Simulation summary

1. Cr3Co in Pm-3n, #223: DFT (r2SCAN) (remark: doubtful) formation energy from the elements 0.28 eV per atom
2. La2PdCdSb2O2 in P-4m2: MACE-MPA-0 (machine-learned potential) formation energy from the elements -1.86 eV per atom
3. AgSb2S4 in R-3m, #166: MACE-MPA-0 (machine-learned potential) (remark: doubtful: it includes the strain energy of another functional's geometry) formation energy from the elements -0.14 eV per atom
4. Y3CoZn2 in P4/mmm, #123: MS-B86bl formation energy from the elements -0.33 eV per atom
5. CoIn2Si2 in C2/m: TM (remark: doubtful: it includes the strain energy of another functional's geometry) formation energy from the elements -0.04 eV per atom
6. TiVMoN3 in P3m1: DFT-PBEsol formation energy from the elements -1.12 eV per atom
7. KLiNb2O6 in R3, #146: SevenNet-0 (machine-learned potential) formation energy from the elements -2.46 eV per atom
8. Mg3TaO4 in Cmmm, #65: hybrid DFT (HSE06) (remark: doubtful: it includes the strain energy of another functional's geometry) formation energy from the elements -2.21 eV per atom
9. Mg2Cd5O7 in Imm2, #44: hybrid DFT (HSE06) (remark: doubtful: it includes the strain energy of another functional's geometry) formation energy from the elements -1.50 eV per atom
10. palladium monogermanide in P63/mmc, #194: hybrid DFT (HSE06) formation energy from the elements -0.46 eV per atom
11. HfReSe3Te in Pm, #6: MS-B86bl (remark: doubtful: it includes the strain energy of another functional's geometry) formation energy from the elements -0.48 eV per atom
12. CdV2Se4 in C2/m, #12: PET-OMat-S (machine-learned potential) formation energy from the elements -0.63 eV per atom
13. Si3Ge6C in R3m, #160: DFT (r2SCAN) (remark: doubtful: it includes the strain energy of another functional's geometry) formation energy from the elements 0.24 eV per atom
14. NiPO4 in I41md: DFT-PBEsol formation energy from the elements -1.46 eV per atom
15. Ti2Au3 in Cmcm, #63: DFT-PBEsol formation energy from the elements -0.45 eV per atom
16. GeSi8C3 in P3m1, #156: hybrid DFT (HSE06) (remark: doubtful: it includes the strain energy of another functional's geometry) formation energy from the elements 0.37 eV per atom
17. 3R-zinc indium sulfide: TM (remark: doubtful: it includes the strain energy of another functional's geometry) formation energy from the elements -0.63 eV per atom
18. NaCu2LaAs2 in P-3m1, #164: DFT (r2SCAN) formation energy from the elements -0.81 eV per atom
19. Pt2Cu3 in I4/mmm, #139: BEEF-vdW formation energy from the elements -0.12 eV per atom
20. Cu4Sn in R-3m, #166: DFT (LDA) formation energy from the elements 0.32 eV per atom
21. Cs2ZrI6 in Fm-3m: DFT-PBEsol formation energy from the elements -1.48 eV per atom
22. CaYIr2Ga in Imm2: MACE-MPA-0 (machine-learned potential) formation energy from the elements -0.73 eV per atom
23. ZrV2N in P4/nmm, #129: DFT-PBEsol formation energy from the elements -0.95 eV per atom
24. SrRhH6 in R-3m, #166: SevenNet-0 (machine-learned potential) formation energy from the elements -0.34 eV per atom
25. Cr2AuN in Pmmn, #59: DFT (r2SCAN) (remark: not the ground state; doubtful: it includes the strain energy of another functional's geometry) formation energy from the elements -0.03 eV per atom
26. RuAs4 in C2221, #20: DFT-PBEsol formation energy from the elements -0.19 eV per atom
27. cobalt phosphosulfide in Pmn21, #31: RPA@r2SCAN formation energy from the elements -0.62 eV per atom
28. Cu2MnGeSe4 in I-42m, #121: PET-OMat-S (machine-learned potential) formation energy from the elements -0.30 eV per atom
29. CdRuNi2C in P4/mmm, #123: LAK (remark: doubtful: it includes the strain energy of another functional's geometry) formation energy from the elements 0.10 eV per atom
30. CsAgO2 in Pmmm, #47: MACE-MPA-0 (machine-learned potential) formation energy from the elements -0.69 eV per atom
31. FeMoB2 in Amm2, #38: RPA@PBEsol (remark: doubtful: it includes the strain energy of another functional's geometry) formation energy from the elements -0.35 eV per atom
32. AuInSn in C2/m, #12: DFT (LDA) (remark: doubtful: it includes the strain energy of another functional's geometry) formation energy from the elements -0.16 eV per atom